compound & space group & case & theory & remark & result \\
\hline
HfZrO4 & Pc & N on O's site, on the O site with 2 Hf + 2 Zr neighbours at a mean 2.19 Å, and after taking an electron on the O site with 2 Hf + 2 Zr neighbours at a mean 2.19 Å, net spin 0 μB at charge +5 and 1 μB at charge +4, in a metastable form at charge +4 & DD-r²SCAN & it has rearranged away from the named sites; one charge is never the lowest (negative U); an unsure charge correction; a lower structure may be missing; the host also self-traps holes; such values missed their lab check & emission FWHM at 0 K for hole capture in charge state +4 0.48 eV \\
wurtzite GaN & P63mc & Fe on Ga's site next to a vacancy of Ga, net spin 2 μB at charge 0 and 3 μB at charge -1 & hybrid DFT (HSE06) & the spin is unsure; may be a broken-symmetry spin state; such values missed their lab check & emission FWHM at 0 K for hole capture in charge state -1 0.34 eV \\
monoclinic ZrO2 & P21/c & C on O's site, on the O site with 3 Zr neighbours at a mean 2.09 Å, net spin 1 μB at charge +5 and 0 μB at charge +4, in a metastable form at charge +4 & hybrid DFT (HSE06) & it has rearranged away from the named sites; one charge is never the lowest (negative U); the host also self-traps holes; such values missed their lab check & emission FWHM at 0 K for hole capture in charge state +4 0.65 eV \\
monoclinic HfO2 & P21/c & Sn on Hf's site next to interstitial H, net spin 0 μB at charge +1 and 1 μB at charge 0 & DFT (r2SCAN) & one charge is never the lowest (negative U); the host also self-traps holes; such values missed their lab check & emission FWHM at 0 K for hole capture in charge state 0 0.60 eV \\
zinc-blende Si0.5Ge0.5 & - & C-vacancy pair (C_{Si}–V_{Ge}), ordered alloy, total magnetic moment 0 μB for q = 0 and 1 μB for q = -1 & HISS & the same atoms are lower as another defect; the spin is unsure; may be a broken-symmetry spin state; such values missed their lab check & emission FWHM at 0 K for hole capture in charge state -1 0.07 eV \\
Cu2O & Pn-3m & substitutional Cl impurity at the O site, net spin moment: 1 μB for charge 0, 0 μB for charge -1, metastable defect configuration for charge -1 & DFT (r2SCAN) & it has rearranged away from the named sites; one charge is never the lowest (negative U); such values missed their lab check & emission FWHM at 0 K for hole capture in charge state -1 0.14 eV \\
c-In2O3 & - & substitutional C impurity at the O site, spin magnetic moments of 1 and 0 μB in charge states +3 and +2, respectively & HISS & it has rearranged away from the named sites; a lower state was found; one charge is never the lowest (negative U); the host also self-traps holes; such values missed their lab check & emission FWHM at 0 K for hole capture in charge state +2 0.37 eV \\
zinc-blende ZnSe & F-43m & Se on Zn's site, net spin 1 μB at charge +1 and 0 μB at charge 0 & HISS & such values missed their lab check & spectral width of the emission at T = 0 K (e⁻ capture, initial q = +1) 0.25 eV; emission FWHM at 0 K for hole capture in charge state 0 0.15 eV \\
rutile SnO2 & P42/mnm & substitutional Ag impurity at the Sn site, spin magnetic moments of 1 and 2 μB in charge states 0 and -1, respectively & DD-r²SCAN & such values missed their lab check & spectral width of the emission at T = 0 K (e⁻ capture, initial q = 0) 0.57 eV; emission FWHM at 0 K for hole capture in charge state -1 0.45 eV \\
4H-SiC & - & F-vacancy pair (F_{C}–V_{C}), on two quasi-cubic C lattice sites, total spin moment 0 μB in the +3 charge state and 1 μB in the +2 charge state, a metastable rather than ground state in the +3 charge state & DFT (r2SCAN) & such values missed their lab check & spectral width of the emission at T = 0 K (e⁻ capture, initial q = +3) 0.40 eV \\